DFT results

Compound & System & Method & Calculated electronic band gap [eV] \\
\hline
BaRuZnP & (100) film, about 8 Å thick (on the ordered crystal's own axes), with Ni for the outermost Ru & hybrid DFT (HSE06) & 0.00 \\